Calculated properties

1. pristine AlN (10$\bar{1}$0) facet, surface N atom (bonded to 4 Al; 0.1 Å below the adsorbate-free surface's top heavy atom) beside reacted SF6 (split into F3S (on N) and 3 × F (on Al)), coverage 1.08 per nm²: r2SCAN+rVV10 (remark: other products may be lower) min. N-Al bond distance 1.85 angstrom, max. N-Al bond distance 1.92 angstrom